Mo1 N8 W1 Zn6 in Pm, +1% biaxial strain in the (010) plane by DFT-r2SCAN => lattice parameter a 5.364 angstrom, b lattice parameter 6.457 angstrom, length of lattice vector c 5.695 angstrom, mass density 6.601 g/cm³, mean NN distance 1.933 angstrom, shortest W–neighbor distance in the first coordination shell 1.869 angstrom
MnFe6Pt in P4/mmm by DFT-PBEsol => lattice parameter a 4.037 angstrom, length of lattice vector c 5.748 angstrom, mass density 10.37 g/cm³, mean NN distance 2.457 angstrom, shortest Mn–neighbor distance in the first coordination shell 2.522 angstrom, largest Mn–ligand distance in the first coordination shell 2.522 angstrom